Calculated properties

Compound  Space group  Method  Magnetization M [μB/atom]
As8Cd5Sb2Si5  C2  r2SCAN  0.0
AgCdSb  F-43m  r²SCAN+rVV10  0.0
K3AlF6  Fm-3m  r2SCAN  0.0
BF6HK2  R3m  r²SCAN+rVV10  0.0
orthorhombic germanium(II) sulfide  -  r²SCAN+D4  0.0
LiO6TaW  P42nm  r2SCAN  0.0
GaO6Sb2  P42/mnm  r2SCAN  0.0
HgO2Pb  Pnma  r²SCAN+rVV10  0.0
ScOI  R-3m  optB86b-vdW  0.0
sodium metathioantimonite (NaSbS2)  P2/c  r2SCAN  0.0
LiNaO4Y2  C2  PBEsol  0.0
K3P4Re2  Cm  r²SCAN+rVV10  0.0